- MoNb [P4/mmm]: DFT-PBE volume per atom 17.2 Å³ per atom
- Ti2Cl3Br3, sheet, +2% biaxial strain in its plane: DFT-HSE06 largest local magnetic moment (spin contribution) 0.912 μ_B
- BiRuFe2O6 [R3]: SevenNet-0 (machine-learned potential) Hill shear modulus 37.87 GPa, polycrystalline Young's modulus (Hill) 102.3 GPa, elastic stiffness constant C11 178.7 GPa, elastic stiffness constant C12 104.9 GPa, elastic stiffness constant C13 84.14 GPa, elastic stiffness constant C33 141.1 GPa
- In8SeSTe6 [Cmm2], +3% uniaxial strain along [010]: DFT-HSE06 calculated electronic band gap 0.44 eV
- KLaHf2Se6 [P4/mmm]: DFT-PBE volume per atom 28.2 Å³ per atom
- CdPdAl2 [Fm-3m]: DFT-r2SCAN lowest zone-centre optic mode frequency (negative when imaginary) 62.89 cm^-1
- Ge4SSeTe2 [Pm]: rev-vdW-DF2 E_f -0.17 eV per atom
- Ca2RuNbO6 [P4/mmm], at 1.5 GPa: revPBE magnetic moment 0.00 μB per atom